Simulation summary

| Crystal | Space group | System | experiment | Theory | Result |
|---|---|---|---|---|---|
| O₁₆P₃VZn₆ | P1 | - | - | DFT-HSE06 | calculated minimum vertical gap between the valence and conduction bands 5.22 eV |
| Li2CaGeO4 | I-42m | - | - | DFT-HSE06 | calculated electronic band gap 6.18 eV |
| Sr2InReO6 | P21/c | (011) surface | - | DFT-r2SCAN | surface energy γ 0.63 J/m^2 |
| LaSbTe | P4/nmm | neutral Te vacancy, Te-rich | - | r2SCAN+rVV10 | defect formation enthalpy ΔHf 2.46 eV |
| wurtzite gallium monoarsenide | - | - | GaAs (F-43m): formation enthalpy -71 kJ/mol (298 K) | DFT-r2SCAN | E_form -0.44 eV per atom |
| BeCd₃Se₄ | P4̄3m | neutral cadmium vacancy, Cd-rich conditions | - | r2SCAN+rVV10 | defect formation enthalpy ΔHf 3.35 eV |
| HgSn3SbAs | P21/m | - | - | r2SCAN+rVV10 | net spin moment 0.00 μ_B/atom |
| IrNTi₃ | Imma | - | - | DFT-PBEsol | G-modulus 88 GPa; modulus of elasticity 232 GPa |
| HfOZr₂ | C2/c | (313̄) surface plane | - | DFT-r2SCAN | work function φ 3.34 eV |
| OSn₂Zr₆ | P4/mnc | (101) surface plane | - | the study of adsorption in HSE06 (starting from r2SCAN's structures) | E_ads(H) from HSE06 -1.35 eV |
| half-Heusler GaLiSn | F4̄3m | - | - | DFT-r2SCAN | G-modulus 38 GPa; modulus of elasticity 91 GPa |
| AsCu₃Te₄ | I4̄2m | neutral copper vacancy, Cu-rich conditions | - | r2SCAN+rVV10 | defect formation enthalpy ΔHf 0.34 eV |